## Ta (Im-3m), in shear on (110) along [001], other stresses relaxed
DFT-r2SCAN results
shear modulus (at small strain): 73 GPa

## lithium niobium oxide (LiNbO<sub>3</sub>) (R3c, No. 161), LiNbO<sub>3</sub> prototype, fully relaxed shear in the (01-12)[01-1-1] slip system
DFT-r2SCAN results
shear modulus (at small strain): 78 GPa

## Cu (Fm-3m), in shear on (111) along [-1-12], other stresses relaxed
DFT-r2SCAN results
shear modulus (at small strain): 38 GPa

## nickel silicide (NiSi) (Pnma, No. 62), MnP-type, b < a < c, (100)[010] shear, all other stress components relaxed
DFT-r2SCAN results
shear modulus (at small strain): 140 GPa

## Ge (Fd-3m, No. 227), shear plane (110), shear direction [001], remaining stresses zero
DFT-r2SCAN results
shear modulus (at small strain): 67 GPa

## W (Im-3m, No. 229), shear plane (001), shear direction [100], remaining stresses zero
DFT-r2SCAN results
shear modulus (at small strain): 158 GPa

## RuAl intermetallic (Pm-3m, No. 221), shear plane (112), shear direction [11-1], remaining stresses zero
DFT-r2SCAN results
shear modulus (at small strain): 103 GPa

## Au (Fm-3m, No. 225), shear plane (110), shear direction [001], remaining stresses zero
DFT-r2SCAN results
shear modulus (at small strain): 23.9 GPa

## TaN (P-6m2), WC-type structure, in shear on (10-10) along [-12-10], other stresses relaxed
DFT-r2SCAN results
shear modulus (at small strain): 230 GPa

## Ag (Fm-3m), in shear on (001) along [100], other stresses relaxed
DFT-r2SCAN results
shear modulus (at small strain): 41 GPa